Simulation summary

[rVV10] NbV2S6 in P-31m: volume = 18.6 Å³/atom
[r2SCAN] Hf2Zr2CoRuSi4 in Cm: volume = 16.2 Å³/atom
[r2SCAN] K4Si2As3P in Cm: volume = 29.0 Å³/atom
[PBEsol] Nb3WC4 in R-3m: volume = 10.8 Å³/atom
[r2SCAN] ScPdP in Pnma: volume = 15.8 Å³/atom
[r2SCAN] CoNi3Cu3 in R3m: volume = 10.9 Å³/atom
[EAM (force field)] Co2Ag2Cu in C2/m: volume = 13.9 Å³/atom
[HSE06] CsRbH2Cl4 in I422: volume = 29.4 Å³/atom
[MACE-MPA-0 (machine-learned potential)] CsRb2TaS2Se2 in Fmm2: volume = 36.9 Å³/atom
[PBEsol] Cu4Zn2SiGeS8 in C2: volume = 17.9 Å³/atom
[HSE06] LaNi2Pt2Ga6 in Amm2: volume = 16.1 Å³/atom
[PBEsol] Si3Ge2Sn in Cm: volume = 23.0 Å³/atom